Calculations on Rh4Pd5 [I4/mmm] with PBEsol yield a heat of formation of 0.09 eV per atom.

Calculations on ZnAl4As4S [R3m] (-1.2% biaxial strain in the (0001) plane) with PBEsol yield a reciprocal of the direction-averaged inverse hole effective mass of 0.298 m₀, a strain energy per atom of 3.151 meV atom⁻¹ and a mean in-plane stress σ∥ (positive = tensile) of -1.927 GPa.

With r2SCAN, we obtain for RuCo4Ga3 [P4/mmm] (remark: doubtful: it includes the strain energy of another functional's geometry) a heat of formation of -0.05 eV per atom.

Calculations on Sc3BiN [Pm-3m] with PBEsol yield a lowest ω_opt(Γ) (< 0 if imaginary) of 133.7 cm⁻¹.

With HSE06, we obtain for In2AlGaP2As2 [Cmm2] a ΔE vs. P2 order of 0.079 meV atom⁻¹.

Calculations on BaTaNO2 [Imma] with PBEsol yield a heat of formation of -2.52 eV per atom.

Calculations on MgSc2SiO6 [R-3] with PBEsol yield an electron band mass of 1.70 m₀.

With r2SCAN, we obtain for TiAlS3 [Pnma] a heat of formation of -1.27 eV per atom.